Simulation summary

Au3 Cu1 Sn4 (Pmma, #51), +3% axial strain in the [001] direction by DFT (PBEsol) -> longest distance from Cu to its first shell of neighbours 2.726 Å
Au1 Cl3 Cs1 Cu1 (Ama2, #40), +1.6% axial strain in the [100] direction by DFT (PBE) -> longest distance from Cu to its first shell of neighbours 2.262 Å, mean transverse strain -0.326 %
Ag3Cu3Sn2 (Amm2), +1% biaxial strain in the (010) plane by DFT (PBE) -> longest distance from Cu to its first shell of neighbours 3.194 Å, strain normal to the (010) plane -1.330 %
spinel CuCrTiS4 (Imma, #74), biaxially strained by -0.5% in the (100) plane by r2SCAN meta-GGA -> longest distance from Cu to its first shell of neighbours 2.252 Å, strain normal to the (100) plane 0.381 %